{"compound": "Cr3Ge", "space_group": "Pm-3n", "system": "+1% uniaxial strain along [111], other dimensions held", "method": "AM05", "density of states within about 0.2 eV of the Fermi energy [states/eV per atom]": 0.756, "energy relative to the unstrained structure [meV per atom]": 1.529, "σ (uniaxial, tension positive) [GPa]": 4.273}
{"compound": "LaPdCuZn", "space_group": "R3m", "system": "biaxial ε_∥ = -1.5%, (0001) plane", "method": "PBEsol", "density of states within about 0.2 eV of the Fermi energy [states/eV per atom]": 0.608, "average Fermi velocity [10⁵ m/s]": 4.885, "energy relative to the unstrained structure [meV per atom]": 4.115, "average of the two in-plane principal stresses (tension taken as positive) [GPa]": -2.204}
{"compound": "Ir₃CuAl₃", "space_group": "R3m", "method": "PBEsol", "density of states within about 0.2 eV of the Fermi energy [states/eV per atom]": 0.621}
{"compound": "EuAg₂Ga₂", "space_group": "I4/mmm", "method": "PBEsol", "density of states within about 0.2 eV of the Fermi energy [states/eV per atom]": 1.366, "spin polarization near E_F [%]": 58.30, "maximum local spin moment [μB]": 6.509}
{"compound": "Hf2Ge", "space_group": "I4/mcm", "system": "-3% uniaxial strain along [110]", "method": "r2SCAN", "remark": "doubtful", "density of states within about 0.2 eV of the Fermi energy [states/eV per atom]": 0.362}
{"compound": "AlBSb2", "space_group": "R3m", "method": "r2SCAN", "density of states within about 0.2 eV of the Fermi energy [states/eV per atom]": 0.025}
{"compound": "Ni₅Au", "space_group": "P4/mmm", "method": "r2SCAN", "density of states within about 0.2 eV of the Fermi energy [states/eV per atom]": 1.210, "spin polarization near E_F [%]": -73.78, "shear modulus (VRH average) [GPa]": 74.48, "E_VRH [GPa]": 198.7, "second-order elastic constant C11 [GPa]": 317.8, "second-order elastic constant C12 [GPa]": 128.2}
{"compound": "Ni₇Cd", "space_group": "Fm-3m", "system": "at the lattice parameters of Ni₇Zn", "method": "PBEsol+SOC", "density of states within about 0.2 eV of the Fermi energy [states/eV per atom]": 1.250, "maximum local spin moment [μB]": 0.463, "maximum magnitude of the site-projected orbital moment [μB]": 0.038}
{"compound": "Nb6Cr2Sn", "space_group": "Imm2", "method": "rMS-RPBEl", "density of states within about 0.2 eV of the Fermi energy [states/eV per atom]": 0.996}
{"compound": "In₃GaNAs₃", "space_group": "R3m", "system": "under 4 GPa pressure", "method": "SCAN+rVV10", "density of states within about 0.2 eV of the Fermi energy [states/eV per atom]": 0.116}
{"compound": "Y₄IrSe₃", "space_group": "Cmmm", "method": "AM05", "density of states within about 0.2 eV of the Fermi energy [states/eV per atom]": 0.657}
{"compound": "A15 Nb₃Sn", "space_group": "Pm-3n", "system": "+1.6% uniaxial strain parallel to [001]", "method": "MS-PBEl", "density of states within about 0.2 eV of the Fermi energy [states/eV per atom]": 1.253}
{"compound": "TaVSi₂As₂", "space_group": "P4mm", "system": "biaxially strained by +3.6% in the (110) plane, cell otherwise fixed", "method": "LDA", "density of states within about 0.2 eV of the Fermi energy [states/eV per atom]": 0.271, "energy relative to the unstrained structure [meV per atom]": 47.57, "average of the two in-plane principal stresses (tension taken as positive) [GPa]": 13.14}
{"compound": "Mn2Fe3Ni5", "space_group": "P4/mmm", "method": "AM05", "density of states within about 0.2 eV of the Fermi energy [states/eV per atom]": 1.113, "spin polarization near E_F [%]": 25.25, "maximum local spin moment [μB]": 2.522}
{"compound": "MgPb₃Se₂Te₂", "space_group": "Cmm2", "system": "at the lattice parameters of MgHg₃Se₂Te₂", "method": "LDA", "density of states within about 0.2 eV of the Fermi energy [states/eV per atom]": 0.251}
{"compound": "Sr4GaSi3", "space_group": "Pmm2", "system": "+1% uniaxial strain along [001]", "method": "PBEsol", "density of states within about 0.2 eV of the Fermi energy [states/eV per atom]": 0.400, "energy relative to the unstrained structure [meV per atom]": 0.476, "σ (uniaxial, tension positive) [GPa]": 0.523}
{"compound": "TiRu₂MoN₄", "space_group": "P3m1", "method": "v2-sregTM", "density of states within about 0.2 eV of the Fermi energy [states/eV per atom]": 0.700}
{"compound": "ZrPd₆Bi", "space_group": "P4/mmm", "method": "HSE06", "density of states within about 0.2 eV of the Fermi energy [states/eV per atom]": 0.325}
{"compound": "NiCu₃Al", "space_group": "I4mm", "system": "under 5 GPa pressure", "method": "SG4", "density of states within about 0.2 eV of the Fermi energy [states/eV per atom]": 0.427}
{"compound": "Ti₅RuFe₄", "space_group": "P4/mmm", "system": "+2.4% [110] uniaxial strain, lateral dimensions fixed", "method": "PBEsol", "density of states within about 0.2 eV of the Fermi energy [states/eV per atom]": 0.352, "energy relative to the unstrained structure [meV per atom]": 6.890, "σ (uniaxial, tension positive) [GPa]": 7.802}
{"compound": "Pd5CdSb", "space_group": "P4/mmm", "system": "on the lattice of Pd5InSb", "method": "LDA", "density of states within about 0.2 eV of the Fermi energy [states/eV per atom]": 0.368}
{"compound": "Ti₅Rh", "space_group": "C2/m", "method": "r2SCAN", "density of states within about 0.2 eV of the Fermi energy [states/eV per atom]": 1.331}
{"compound": "In₄C₃", "space_group": "R-3m", "method": "vdW-DF-C09", "density of states within about 0.2 eV of the Fermi energy [states/eV per atom]": 0.055}
{"compound": "fluorite-type PtSn2", "space_group": "Fm-3m", "system": "+4.5% shear strain between [110] and [001]", "method": "HSE06", "density of states within about 0.2 eV of the Fermi energy [states/eV per atom]": 0.280, "average Fermi velocity [10⁵ m/s]": 10.17, "energy relative to the unstrained structure [meV per atom]": 5.200, "tangential stress [GPa]": 1.645}